Task: estimate the B3LYP-D4/C-PCM result for the first intermediate in the aqueous cleavage of the Sc-O bond of Sc(OH)2(H2O)-OSi(OH)3 (a cluster model of a silicate of Sc) by HCl (3 further explicit waters, etchant at 1 mol/L, its parts already together, a path on which the metal first binds the new group; at this point: with the bond whole and a new group other than water on the metal).
Answer: Sc–O distance to the leaving group 1.987 Å, Sc–Cl bond distance (new bond) 2.467 Å and angle between the newly formed bond and the leaving-group bond 97 degrees